Computed values

compound  symmetry  system  theory  remark  formation energy with Fermi level in mid gap [eV]
HfTiO4  P2/c  Nb on Hf's site, in the growth that favours it most  r2SCAN with HSE06 band edges  further charges may be stable  -0.62